Simulation summary

Calculations on an unsupported Ø 1.31 nm nanowire with [110] axial orientation, made of cubic CoAl in #221 (48 atoms per unit cell, composition Al<sub>24</sub>Co<sub>24</sub>) with RPBE on rescaled PBEsol geometries yield a N(E<sub>F</sub>) of 0.506 states/(eV atom).

Calculations on a free-standing 0.93 nm diameter [111] nanowire of Pt in Fm-3m (31 atoms per repeat) with r²SCAN on rescaled PBEsol geometries yield a N(E<sub>F</sub>) of 2.27 states/(eV atom).

Calculations on a free-standing (110) slab, 0.72 nm thick, of cubic Al<sub>3</sub>Sc in #221 (5 atomic planes, Al termination on each side, ordered O adsorption on the top surface at 4.2 atoms nm⁻²) with RPBE on rescaled r²SCAN geometries yield a N(E<sub>F</sub>) per atom of the conductor of 0.350 states/(eV atom).

Calculations on amorphous Ir65Si35 (melt-quenched) with PBEsol (remark: not fully relaxed; a learned potential made the glass) yield a DOS at the Fermi level of 0.56 states/(eV atom).

Calculations on a free-standing (111) slab, 1.83 nm thick, of cubic W in #229 (thickness of 20 atomic planes) with PBEsol on rescaled r²SCAN geometries yield a N(E<sub>F</sub>) of 0.419 states/(eV atom).

With PBEsol on rescaled r²SCAN geometries, we obtain for a free-standing (111) slab, 0.23 nm thick, of tetragonal TiAl in #123 (1 monolayer, Miller indices based on the 4-atom cell) a N(E<sub>F</sub>) of 1.36 states/(eV atom).

With r²SCAN, we obtain for a free-standing (110) slab, 1.13 nm thick, of cubic CoSi<sub>2</sub> in #225 (6 atomic layers thick, top surface covered by an ordered fluorine overlayer at 5 atoms nm⁻²) a N(E<sub>F</sub>) per atom of the conductor of 0.414 states/(eV atom).

With RPBE on rescaled r²SCAN geometries, we obtain for an unsupported Ø 1.06 nm nanowire with [100] axial orientation, made of tetragonal MoSi<sub>2</sub> in #139 (21 atoms per unit cell, composition Mo<sub>7</sub>Si<sub>14</sub>) (remark: functionals differ widely on its moments; its moments gain little, and may vanish with more k-points) a N(E<sub>F</sub>) of 0.491 states/(eV atom).

Calculations on a free-standing 0.43 nm diameter [100] nanowire of Rh in Fm-3m (4 atoms per repeat) with RPBE on rescaled r²SCAN geometries yield a N(E<sub>F</sub>) of 2.83 states/(eV atom).

Calculations on a free-standing (100) slab, 3.13 nm thick, of cubic RhAl in #221 (atomic layers: 21, termination: Al on both faces) with PBEsol on rescaled r²SCAN geometries yield a N(E<sub>F</sub>) of 0.435 states/(eV atom).

Calculations on an unsupported Ø 1.35 nm nanowire with [110] axial orientation, made of tetragonal CuAl<sub>2</sub> in #140 (84 atoms per unit cell, composition Al<sub>56</sub>Cu<sub>28</sub>) with PBEsol on rescaled r²SCAN geometries yield a N(E<sub>F</sub>) of 0.417 states/(eV atom).

Calculations on randomly placed P atoms on Si sites in WSi2 in I4/mmm (12.2 per 100 lattice sites, or 18% of the Si sites) with r²SCAN on PBEsol geometries yield a N(E<sub>F</sub>) of 0.21 states/(eV atom).

With PBEsol + non-self-consistent spin-orbit coupling on rescaled r²SCAN geometries, we obtain for a free-standing 0.59 nm thick (001) film of NbAs in I41md (4 atomic layers, unlike faces with the top one Nb-terminated, with 8.3 N atoms/nm² adsorbed in an ordered layer on the top face) a N(E<sub>F</sub>) per atom of the conductor of 1.15 states/(eV atom).

Calculations on Si lattice sites left vacant at random in orthorhombic PtSi in #62 (Si-site fraction 6%, overall site fraction 3.0/100) with PBEsol (remark: the perfect host distorts too) yield a N(E<sub>F</sub>) of 0.24 states/(eV atom).

With r²SCAN on PBEsol geometries, we obtain for a random distribution of interstitial oxygen in cubic RuSi in #221 (N<sub>defects</sub>/N<sub>sites</sub> = 6.1/100) a N(E<sub>F</sub>) of 0.20 states/(eV atom).

Calculations on a free-standing 3.05 nm thick (10-10) film of Ru in P63/mmc (26 atomic layers, both faces Ru-terminated and cut 0.78 Å above the next layer) with r²SCAN (remark: magnetic here, unlike the bulk, perhaps spuriously; functionals differ widely on its moments) yield a N(E<sub>F</sub>) of 0.826 states/(eV atom).

Calculations on anti-site disordering in orthorhombic TiSi<sub>2</sub> in #70 (degree of long-range order η = 0.89, 1 for perfect order, 0 for a random alloy) with LDA on PBEsol geometries yield a N(E<sub>F</sub>) of 0.45 states/(eV atom) and a total energy per atom referenced to the perfect lattice of 0.111 eV/atom.

With RPBE on rescaled r²SCAN geometries, we obtain for a free-standing 0.44 nm diameter [110] nanowire of RhSi in P213 (8 atoms per repeat, as Rh4Si4) (remark: partly reconstructed from the ideal cut) a N(E<sub>F</sub>) of 0.913 states/(eV atom).

With LDA on PBEsol geometries, we obtain for hydrogen atoms randomly occupying nitrogen lattice sites in cubic TiN in #225 (N-site fraction 6%, overall site fraction 2.9/100) a N(E<sub>F</sub>) of 0.40 states/(eV atom).

Calculations on a free-standing (100) slab, 0.66 nm thick, of cubic CoSi in #198 (thickness 12 atomic layers, two mixed Co/Si surfaces, each cut 1.32 Å above the underlying Co/Si layer) with r²SCAN (remark: magnetic here, unlike the bulk, perhaps spuriously; functionals differ widely on its moments) yield a N(E<sub>F</sub>) of 0.369 states/(eV atom).

Calculations on a free-standing (111) slab, 0.62 nm thick, of cubic Cu in #225 (thickness of 3 atomic planes) with r²SCAN yield a N(E<sub>F</sub>) of 0.354 states/(eV atom).

With PBEsol on rescaled r²SCAN geometries, we obtain for a free-standing (110) slab, 0.81 nm thick, of cubic NiAl in #221 (thickness of 4 atomic planes) a N(E<sub>F</sub>) of 0.506 states/(eV atom).

Calculations on a free-standing (110) slab, 0.71 nm thick, of cubic Al in #225 (thickness of 5 atomic planes) with PBEsol on rescaled r²SCAN geometries yield a N(E<sub>F</sub>) of 0.321 states/(eV atom).

With r²SCAN on PBEsol geometries, we obtain for anti-site disordering in orthorhombic PdSi in #62 (degree of long-range order η = 0.75, 1 for perfect order, 0 for a random alloy) (remark: a cell changed shape, which a film might not allow) a N(E<sub>F</sub>) of 0.28 states/(eV atom) and a total energy per atom referenced to the perfect lattice of 0.144 eV/atom.

With PBEsol, we obtain for aluminum atoms randomly occupying lithium lattice sites in cubic Al<sub>3</sub>Li in #221 (Li-site fraction 23%, overall site fraction 5.8/100) a N(E<sub>F</sub>) of 0.36 states/(eV atom).

Calculations on boron atoms randomly occupying nitrogen lattice sites in trigonal Ta<sub>2</sub>N in #164 (N-site fraction 36%, overall site fraction 12.1/100) with PBEsol yield a N(E<sub>F</sub>) of 0.34 states/(eV atom).

Calculations on silicon atoms randomly occupying iridium lattice sites in orthorhombic IrSi in #62 (Ir-site fraction 12%, overall site fraction 6.0/100) with LDA on PBEsol geometries (remark: a cell changed shape, which a film might not allow) yield a N(E<sub>F</sub>) of 0.23 states/(eV atom).

Calculations on randomly placed Pd atoms on Si sites in Pd2Si in P-62m (3.2 per 100 lattice sites, or 10% of the Si sites) with LDA on PBEsol geometries (remark: many defects may have changed form on relaxing) yield a N(E<sub>F</sub>) of 0.33 states/(eV atom).

Calculations on a random distribution of interstitial oxygen in cubic Ir in #225 (N<sub>defects</sub>/N<sub>sites</sub> = 12.0/100) with PBEsol yield a N(E<sub>F</sub>) of 0.95 states/(eV atom).

Calculations on anti-site disordering in monoclinic Al<sub>8</sub>Mo<sub>3</sub> in #12 (degree of long-range order η = 0.75, 1 for perfect order, 0 for a random alloy) with PBEsol (remark: a cell changed shape, which a film might not allow) yield a N(E<sub>F</sub>) of 0.37 states/(eV atom) and a total energy per atom referenced to the perfect lattice of 0.138 eV/atom.

With PBEsol, we obtain for Si lattice sites left vacant at random in orthorhombic YSi in #63 (Si-site fraction 12%, overall site fraction 6.2/100) (remark: run without spin, though such a defect may be magnetic) a N(E<sub>F</sub>) of 0.69 states/(eV atom).

With r²SCAN on PBEsol geometries, we obtain for randomly placed Si atoms on Nb sites in NbSi2 in P6222 (5.8 per 100 lattice sites, or 17% of the Nb sites) (remark: many defects may have changed form on relaxing) a N(E<sub>F</sub>) of 0.30 states/(eV atom).